DFT results

Formula; Space group; Method; Result
C10H12N2O2; P-1; r2SCAN+rVV10; electron effective mass 6.60 m_e
GaPdZr6; Pm-3; r2SCAN meta-GGA; "mean Bader charge (Zr) 0.62 e; mean Bader charge (Pd) -2.12 e; mean Bader charge (Ga) -1.63 e"
Pd2PtCu2Au2; C2/m; r2SCAN meta-GGA; "colour CIELAB (L*) 83; colour CIELAB (a*) 1; colour CIELAB (b*) 5; colour CIELAB (C*) 5"
Al3RuTi2; P6_3/mmc; r2SCAN meta-GGA; "colour CIELAB (L*) 79; colour CIELAB (a*) 1; colour CIELAB (b*) 3; colour CIELAB (C*) 3"